Computed values

## low-k organosilicate glass (SiCOH) with a 2:3 CH3:Si ratio (Si<sub>27</sub>C<sub>18</sub>O<sub>45</sub>H<sub>54</sub> supercell), reaction Si-CH3 + HCl → Si-Cl + CH4 of one molecule with one Si-CH3 bond, at one 1.85 Å bond picked for a low product, with the attacked Si bonded to 3 O and 1 C, and the leaving C to 3 H and 1 Si at angles of 111°, 111° and 111° to the bond, at the transition state
r²SCAN+rVV10 results
remark: the glass is a bond-switching model
imaginary frequency (rest of the glass fixed): 282 1/cm
distance between the attacked Si and the leaving C: 2.32 Å
interatomic distance from the attacked Si center to the Cl of the reacting molecule: 3.05 Å
distance d(Cl–H) between the molecule's Cl and the H being transferred: 1.90 Å
distance between the leaving-group carbon and the transferring hydrogen: 1.20 Å